First-principles data

## amorphous multicomponent oxide with In, Ga and Zn cations in a mole ratio of 4:2:3, O atom (bonded to 1 In, 1 Ga and 2 Zn at 1.91 to 2.21 Å), quenched, defect-free, sample ID 2
r²SCAN results
remark: such values missed their lab check; a learned potential made the glass
¹⁷O quadrupole coupling C_Q (eQV_zz/h): 2.63 MHz
quadrupolar asymmetry parameter ηQ: 0.84

## gaseous bis(1-dimethylamino-2-methyl-2-propoxo)germanium (Ge(dmamp)2), C atom (bonded to O and 3 C; C-O 1.41 Å, C-C 1.53 to 1.54 Å), free molecule
PBEsol ΔSCF on r2SCAN+rVV10 geometries results
EB(C 1s) (E_vac = 0, calibrated to one experimental line): 291.42 eV
C 1s CLS relative to C coordinated to 4 H in an isolated CH4 molecule: 0.58 eV